AlSiTe (R3̄m, no. 166); HSE06; absolute value of the HSE06 bandgap shift at 1% in-plane tension: 3.4 meV